{"formula": "amorphous SiO₂ film surface with an areal OH density of 4.1/nm²", "case": "reaction [C4H10O2Si]H* + HfCp(NMe2)3 → [C4H10O2Si]Hf(C5H5)(NMe2)2* + HNMe2 (HfCp(NMe2)3 = (cyclopentadienyl)tris(dimethylamido)hafnium) at a full inhibitor layer of butyltrihydroxysilane (bound by Si(nBu)(OH)3 + H* → SiC4H11O2* + H2O; 2.8 per nm²), 10 Pa gas pressure, 1.45 nm² cell", "xc": "transition-state theory on r2SCAN+rVV10", "remark": "not checked against measurements; from a constrained structure, not a true saddle; one patch of a glass that a learned potential made; the slab has a lower form; the true top may be higher; with estimated vibrations", "log10 of the site-normalized net reaction rate in s⁻¹ at 150 °C, with competing channels neglected": -2.3, "log10 of the site-normalized net reaction rate in s⁻¹ at 250 °C, with competing channels neglected": -2.9, "log10 of the site-normalized net reaction rate in s⁻¹ at 350 °C, with competing channels neglected": -3.2}
{"formula": "M-phase (P21/c) ZrO₂ (001) film with 3 layers of metal ions and vacuum on both sides", "case": "clean surface", "xc": "r2SCAN+rVV10", "remark": "not checked against measurements; it may have no barrier to the lower form; only metastable", "magnitude of the in-plane relative cation–anion displacement in the middle of the slab [Å]": 0.039, "abs. OOP polar displacement, cations vs. anions, film center [Å]": 0.006}
{"formula": "amorphous In-Ga mixed oxide with a molar In-to-Ga ratio of 1:2", "case": "In atom (bonded to 6 O; 3.66 Å from the defect) at an O vacancy holding one H (charge +1; as H on metal; the missing O was bonded to 2 In and 1 Ga; nearest metals Ga at 1.9 Å, In at 2.2 Å, In at 2.4 Å, Ga at 3.0 Å and Ga at 3.4 Å)", "xc": "DFT (r2SCAN)", "remark": "such values missed their lab check, which had only other elements; a learned potential made the glass; the sign means little, as η is near 1", "¹¹⁵In quadrupolar coupling constant C_Q [MHz]": 134, "quadrupolar asymmetry parameter η_Q": 0.97}
{"formula": "amorphous WO₃, OH coverage 4.1 nm⁻² (native WOx model)", "case": "reaction OH* + AcOH → OAc* + H2O (AcOH = acetic acid), surface cell area 1.46 nm²", "xc": "r2SCAN+rVV10", "remark": "this method missed its lab check on barriers; from a constrained structure, not a true saddle; one patch of a glass that a learned potential made", "surface reaction barrier starting from the adsorbed state [eV]": 1.20, "energy of the transition state with respect to the separated reactants [eV]": 0.06}
{"formula": "substitutional N at the O site in amorphous Ga₂O₃", "case": "Ga–O bond distances of 1.82, 1.91 and 1.95 Å at this oxygen site before the defect is introduced", "xc": "HISS", "remark": "a learned potential made the glass; not checked against measurements, and a related check on crystals missed; one site in one model", "charge-state transition level (1+/1-) under the CBM [eV]": 1.93, "charge-state transition level (1+/1-) referenced to the VBM [eV]": 2.78}
{"formula": "aqueous cleavage of the Ge-O bond of Ge(OH)3-OSiH3 (a cluster model of SiGe's oxide) by acetic acid", "case": "plus 3 explicit H2O, etchant conc. 1 M, proceeding associatively", "xc": "B3LYP-D4/C-PCM", "remark": "this method missed its lab check", "increase in Gibbs energy at 25 °C across the pair of points setting the barrier in ωB97M-V [kJ mol⁻¹]": 53.1}
{"formula": "isolated neutral C–Lu diatomic system", "case": "lowest-energy electronic solution found, classical scattering integral over the repulsive part of the pair potential, energy as E_CM", "xc": "scalar-relativistic ωB97M-V", "remark": "not checked against measurements", "σ_MT(E = 100 eV) [Å²]": 2.53, "σ_MT(E = 300 eV) [Å²]": 1.54, "σ_MT(E = 1000 eV) [Å²]": 0.767, "σ_MT(E = 3000 eV) [Å²]": 0.359}
{"formula": "(0001)-oriented wurtzite Al₀.₆₇Sc₀.₃₃N between short-circuited nitrogen-terminated TaN(111) electrodes", "case": "ferroelectric: 8 cation layers, single domain, ordering: zigzag minority-cation chains, electrodes: rock-salt TaN strained to the ferroelectric, interfaces: abrupt", "xc": "HSE06 band edges on the r2SCAN+rVV10 line-up", "remark": "this method missed its lab check; the electrode is strained by up to 5.4%; an electrode reconstructed", "Φ_n (P pointing away from the interface) [eV]": 1.67, "Φ_n (P pointing toward the interface) [eV]": 1.63, "Schottky barrier for holes Φ_Bp (P away from the contact) [eV]": 2.58, "E_F − E_V at the interface that the polarisation points towards [eV]": 2.62}
{"formula": "formation of RuHCl(CO)₄ from Ru(CO)₄ and HCl by gas-phase oxidative addition", "xc": "CCSD(T)//ωB97X-D3(BJ)", "remark": "the same calculation in ωB97M-V missed its lab check on transition metals' reaction enthalpies", "enthalpy change of the reaction at 298 K [kJ mol⁻¹]": -135.5}
{"formula": "gaseous TiF3", "case": "name: titanium trifluoride", "xc": "ωB97X-D3(BJ)", "mode 1 harmonic frequency (6 modes sorted low to high) [cm-1]": 111, "mode 2 harmonic frequency (6 modes sorted low to high) [cm-1]": 175, "mode 3 harmonic frequency (6 modes sorted low to high) [cm-1]": 178, "mode 4 harmonic frequency (6 modes sorted low to high) [cm-1]": 659, "mode 5 harmonic frequency (6 modes sorted low to high) [cm-1]": 760, "mode 6 harmonic frequency (6 modes sorted low to high) [cm-1]": 761}
{"formula": "Pt", "sg": "Fm3̄m", "case": "densely packed, square-faceted A step on the (111) facet, unreconstructed monolayer-high step modeled by a (557) vicinal slab with 13.6 Å terraces, site-averaged over Pt having 9 neighbors within a radius of 3.32 Å", "xc": "DFT-PBEsol", "outward relaxation perpendicular to the vicinal surface relative to the bulk-terminated position [Å]": 0.00, "average relative bond-length change Δd/d_bulk [%]": -0.5, "centre of gravity of the occupied d states referenced to the Fermi energy [eV]": -2.78}
{"formula": "amorphous phase of Si₄O₅N₂", "case": "one H2O molecule, at one cell's bottleneck, in a ring of 9 Si, 2 N and 7 O atoms, centred 2.12 Å from the nearest atom of the undisturbed glass, closest contact O to Si 2.03 Å, at the transition state", "xc": "r2SCAN+rVV10", "remark": "a learned potential made the glass; for the intact gas, which may also react with the glass; a lower path may be missing; the top is approximate, as no saddle converged", "harmonic vibrational frequency of the guest's 7th highest mode with the glass atoms frozen [cm-1]": 340, "harmonic vibrational frequency of the guest's 8th highest mode with the glass atoms frozen [cm-1]": 250}